AM05 gives NiCuPt intermetallic (Imma) (4.5 GPa) a magnetization M of 0.19 Bohr magnetons per atom.